Calculated properties

With r2SCAN+rVV10, we obtain for the polar Pca2₁ phase of Hf0.5Zr0.5O2 with 18.8 cat.% Sn (0 GPa, one Hf13Zr13Sn6O64 quasirandom supercell, lowest of the unconstrained ferroelectric switching paths found, 32 formula units) (remark: the saddle is unconfirmed) a volume per cation at the transition state of 35.41 Å3 and a calculated bandgap (at the transition state) of 4.5 eV.

Calculations on ZrO2:Ca (Pca2₁, 3.12% cation-site substitution, 1.56% of O sites vacant for charge balance) ((111)-oriented film at 0% biaxial strain, single Zr31CaO63 special quasirandom structure, lowest unconstrained polarization-switching path found for 32 formula units) with r2SCAN+rVV10 yield a volume per cation at the transition state of 33.96 Å3 and a calculated bandgap (at the transition state) of 4.3 eV.

With r2SCAN+rVV10, we obtain for cerium-doped Hf0.25Zr0.75O2, antipolar orthorhombic phase (Pbca), dopant concentration 3.12% of cation sites (fully relaxed, single Zr24Hf7CeO64 SQS) an average volume per cation of 33.71 Å3.

With r2SCAN+rVV10, we obtain for zinc blende AlN with Mg on 8.33% of the cation sites and Hf on 8.33% of the cation sites (stress-free, one quasi-random Al40Mg4Hf4N48 cell) an average volume per cation of 21.86 Å3.

Calculations on layer-doped Pca21 HfO2 (Al cation fraction 6.25%, adjacent cation planes parallel to the ab plane filled in succession, charge compensated by vacancies on 1.56% of the O sublattice) (Hf30Al2O63 supercell, cell shape and volume relaxed to zero stress) with r2SCAN+rVV10 yield an average volume per cation of 32.88 Å3 and a mean polar displacement of the anions from their fluorite sites of 0.256 Å.

Calculations on Ca-Zr co-doped h-BN-like GaN (25% Ca, 25% Zr of cation sites), constrained to be planar (fully relaxed, single Ga24Ca12Zr12N48 SQS) with r2SCAN+rVV10 yield an average volume per cation of 26.51 Å3 and an axial ratio c/a of 1.304.

Calculations on HfO2:Ba (Pca2₁, 3.12% cation-site substitution, 1.56% of O sites vacant for charge balance) ((111) film, -2% biaxial strain, one Hf31BaO63 SQS) with r2SCAN+rVV10 yield an average volume per cation of 32.60 Å3, a mean polar displacement of the anions from their fluorite sites of 0.305 Å and an average biaxial film stress σ_f (compressive negative) of -8.7 GPa.

Calculations on tetragonal (P42/nmc) Hf0.5Zr0.5O2 doped with 6.25 at.% Ce (cation basis) (+2% biaxial strain relative to the polar phase's (111) plane, lowest-energy orientation for this phase, one Hf15Zr15Ce2O64 SQS cell) with r2SCAN+rVV10 (remark: the tetragonal cell is distorted, and is tetragonal only on average) yield an average volume per cation of 34.33 Å3 and an average biaxial film stress σ_f (compressive negative) of 2.2 GPa.

With r2SCAN+rVV10, we obtain for wurtzite GaN alloyed with In at 16.7% of the cation sites (0 GPa, one Ga40In8N48 quasirandom supercell, lowest of the unconstrained ferroelectric switching paths found, 48 formula units) a volume per cation at the transition state of 24.43 Å3, a c/a ratio at the saddle point of 1.639 and a calculated bandgap (at the transition state) of 1.7 eV.

With r2SCAN+rVV10, we obtain for wurtzite GaN with B on 4.17% of the cation sites ((0001) film at +2% biaxial strain, one quasi-random Ga46B2N48 cell, lowest unconstrained path found for polarization reversal in 48 formula units) a volume per cation at the transition state of 23.09 Å3, a c/a ratio at the saddle point of 1.607 and a calculated bandgap (at the transition state) of 2.1 eV.

Calculations on ZrO2 with the monoclinic P21/c structure and dual cation substitution by La (6.25%) and Ta (6.25%) (-2% biaxial strain relative to the polar phase's (001) plane, lowest-energy orientation for this phase, one Zr28La2Ta2O64 SQS cell) with r2SCAN+rVV10 yield an average volume per cation of 34.49 Å3 and an average biaxial film stress σ_f (compressive negative) of -9.3 GPa.

With r2SCAN+rVV10, we obtain for layered hexagonal (held flat) GaN with Sc on 16.7% of the cation sites, with the dopants filling whole columns along c (stress-free, Ga40Sc8N48 cell) an average volume per cation of 22.72 Å3 and an axial ratio c/a of 1.360.

With r2SCAN+rVV10, we obtain for polar orthorhombic (Pca21) HfO2 with Sc on 12.5% of the cation sites and Ta on 12.5% of the cation sites (stress-free, one quasi-random Hf24Sc4Ta4O64 cell, lowest unconstrained path found for polarization reversal in 32 formula units) a volume per cation at the transition state of 32.51 Å3 and a calculated bandgap (at the transition state) of 4.1 eV.

With r2SCAN+rVV10, we obtain for wurtzite Al0.67Sc0.33N alloyed with In at 2.08% of the cation sites (σ = 0, Al31Sc16InN48 SQS (one configuration), homogeneous P reversal, wurtzite → h-BN-like → inverted wurtzite) a volume per cation at the transition state of 22.20 Å3, a c/a ratio at the saddle point of 1.296 and a calculated bandgap (at the transition state) of 2.1 eV.

Calculations on (Al,Ti):HfO2, tetragonal P42/nmc, 12.5% Al plus 6.25% Ti cation-site substitution with compensating vacancies on 3.12% of O sites (fully relaxed, single Hf26Al4Ti2O62 SQS) with r2SCAN+rVV10 (remark: the tetragonal cell is distorted, and is tetragonal only on average) yield an average volume per cation of 32.43 Å3.

With r2SCAN+rVV10, we obtain for Ni:Hf0.5Zr0.5O2 in the antipolar Pbca phase, 6.25 cation% Ni, with compensating V_O on 3.12% of O sites (fully relaxed, single Hf15Zr15Ni2O62 SQS) an average volume per cation of 33.17 Å3 and a net spin magnetic moment of the simulation cell, parallel initial spins of 4 μ_B.

Calculations on Hf0.5Zr0.5O2 (polar orthorhombic, No. 29) doped with Lu and Nb on 12.5% and 12.5% of the cation sites respectively (stress-free, one Hf12Zr12Lu4Nb4O64 SQS, homogeneous ferroelectric reversal along the tetragonal-mediated path) with r2SCAN+rVV10 yield a volume per cation at the transition state of 33.76 Å3 and a calculated bandgap (at the transition state) of 3.5 eV.

With r2SCAN+rVV10, we obtain for planar-constrained hexagonal h-AlN with 8.33% of the cations replaced by La (on a wurtzite-phase (0001) template at -2% epitaxial strain, single quasirandom Al44La4N48 supercell) an average volume per cation of 22.03 Å3, an axial ratio c/a of 1.682 and an average biaxial film stress σ_f (compressive negative) of -22.0 GPa.

Calculations on ZrO2:Gd (Pca2₁, 6.25% cation-site substitution, 1.56% of O sites vacant for charge balance) ((001) epitaxial film, biaxial strain of +1%, alloy modelled by one Zr30Gd2O63 SQS, spatially uniform switching by oxygen transit through the metal planes, via Pbcm) with r2SCAN+rVV10 (remark: 4f levels left out) yield a volume per cation at the transition state of 33.85 Å3 and a calculated bandgap (at the transition state) of 3.4 eV.

Calculations on germanium-doped Hf0.5Zr0.5O2, antipolar orthorhombic phase (Pbca), dopant concentration 3.12% of cation sites (fully relaxed, single Zr16Hf15GeO64 SQS) with r2SCAN+rVV10 yield an average volume per cation of 33.09 Å3.

Calculations on HfO2:La (12.5 cat%) in the monoclinic P21/c phase with compensating V_O on 3.12% of sites (+2% biaxial strain relative to the polar phase's (111) plane, lowest-energy orientation for this phase, one Hf28La4O62 SQS cell) with r2SCAN+rVV10 yield an average volume per cation of 34.75 Å3 and an average biaxial film stress σ_f (compressive negative) of -2.1 GPa.

Calculations on cubic zinc-blende AlN with 16.7% of the cations substituted by Cr (fully relaxed, single Al40Cr8N48 SQS) with r2SCAN+rVV10 yield an average volume per cation of 21.11 Å3 and a net spin magnetic moment of the simulation cell, parallel initial spins of 24 μ_B.

Calculations on wurtzite GaN with Gd on 8.33% of the cation sites ((0001) film at -1% biaxial strain, one quasi-random Ga44Gd4N48 cell, uniform polarization reversal through the layered hexagonal structure) with r2SCAN+rVV10 (remark: 4f levels left out) yield a volume per cation at the transition state of 23.68 Å3, a c/a ratio at the saddle point of 1.665 and a calculated bandgap (at the transition state) of 2.3 eV.

Calculations on polar orthorhombic (Pca21) ZrO2 with Y on 12.5% of the cation sites and compensating vacancies on 3.12% of the O sites, with the dopants filling adjacent cation planes in turn, normal to the polar phase's a axis (stress-free, Zr28Y4O62 cell, lowest unconstrained path found for polarization reversal in 32 formula units) with r2SCAN+rVV10 (remark: the polar phase is strongly distorted) yield a volume per cation at the transition state of 34.34 Å3 and a calculated bandgap (at the transition state) of 4.3 eV.

Calculations on Sr/Zr co-substituted wurtzite AlN with cation-site fractions of 8.33% Sr and 8.33% Zr (fully relaxed, single Al40Sr4Zr4N48 SQS) with r2SCAN+rVV10 yield an average volume per cation of 22.85 Å3, an axial ratio c/a of 1.582 and a mean u parameter of 0.3851.

Calculations on tetragonal (P42/nmc) HfO2 co-doped with 6.25 at.% La and 6.25 at.% Nb (cation basis) (-2% biaxial strain relative to the polar phase's (001) plane, lowest-energy orientation for this phase, one Hf28La2Nb2O64 SQS cell) with r2SCAN+rVV10 (remark: the tetragonal cell is distorted, and is tetragonal only on average) yield an average volume per cation of 33.71 Å3 and an average biaxial film stress σ_f (compressive negative) of -5.0 GPa.

Calculations on Hf0.5Zr0.5O2:La (Pca2₁, 6.25% cation-site substitution, 1.56% of O sites vacant for charge balance) ((111) film, 0% biaxial strain, one Hf15Zr15La2O63 SQS) with r2SCAN+rVV10 yield an average volume per cation of 34.19 Å3, a mean polar displacement of the anions from their fluorite sites of 0.276 Å and an average biaxial film stress σ_f (compressive negative) of 0.2 GPa.

Calculations on scandium-doped wurtzite AlN (25% of cation sites) with dopants only in alternate basal planes (Al36Sc12N48 supercell, cell shape and volume relaxed to zero stress) with r2SCAN+rVV10 yield an average volume per cation of 22.55 Å3, an axial ratio c/a of 1.571 and a mean u parameter of 0.3873.

With r2SCAN+rVV10, we obtain for wurtzite AlN with Sc on 41.7% of the cation sites ((0001) film at -2% biaxial strain, one quasi-random Al28Sc20N48 cell, lowest unconstrained path found for polarization reversal in 48 formula units) a volume per cation at the transition state of 23.40 Å3, a c/a ratio at the saddle point of 1.586 and a calculated bandgap (at the transition state) of 3.2 eV.

Calculations on Hf0.5Zr0.5O2:Mg (Pca2₁, 3.12% cation-site substitution, 1.56% of O sites vacant for charge balance) ((111)-oriented film at -1% biaxial strain, single Zr16Hf15MgO63 special quasirandom structure, lowest unconstrained polarization-switching path found for 32 formula units) with r2SCAN+rVV10 yield a volume per cation at the transition state of 33.70 Å3 and a calculated bandgap (at the transition state) of 4.4 eV.

With r2SCAN+rVV10, we obtain for Ca/Ta co-substituted wurtzite GaN with cation-site fractions of 33.3% Ca and 16.7% Ta (0 GPa, one Ga24Ca16Ta8N48 quasirandom supercell, lowest of the unconstrained ferroelectric switching paths found, 48 formula units) a volume per cation at the transition state of 27.74 Å3, a c/a ratio at the saddle point of 1.510 and a calculated bandgap (at the transition state) of 1.5 eV.

Calculations on the antipolar Pbca phase of ZrO2 with uncompensated oxygen vacancies at 3.12% of the oxygen sites (Zr32O62 supercell, cell shape and volume relaxed to zero stress) with r2SCAN+rVV10 yield an average volume per cation of 33.52 Å3.